{"formula": "Al₂S₂Se", "sg": "Imm2", "xc": "BEEF-vdW", "enthalpy of formation [eV atom⁻¹]": -1.04}
{"formula": "Ba4Zr3O10", "sg": "I4/mmm", "xc": "PBEsol", "enthalpy of formation [eV atom⁻¹]": -3.30}
{"formula": "Sn₂Ge₅Pb", "sg": "R3m", "xc": "r2SCAN", "enthalpy of formation [eV atom⁻¹]": 0.15}
{"formula": "Ba₄Sr₆PdPt", "sg": "C2/m", "xc": "SOGGA", "remark": "doubtful: it includes the strain energy of another functional's geometry", "enthalpy of formation [eV atom⁻¹]": -0.20}
{"formula": "AsPTe₃", "sg": "Cm", "xc": "optB86b-vdW", "remark": "doubtful: it includes the strain energy of another functional's geometry", "enthalpy of formation [eV atom⁻¹]": 0.07}
{"formula": "Mg₂Nb₂O₇", "sg": "C2/m", "xc": "LDA", "enthalpy of formation [eV atom⁻¹]": -2.94}
{"formula": "RbKZn₂F₆", "sg": "Fm-3m", "xc": "WC", "remark": "doubtful: it includes the strain energy of another functional's geometry", "enthalpy of formation [eV atom⁻¹]": -2.53}
{"formula": "Cu2NiPt", "sg": "P4/mmm", "xc": "RPA@PBEsol", "remark": "doubtful: it includes the strain energy of another functional's geometry", "enthalpy of formation [eV atom⁻¹]": -0.10}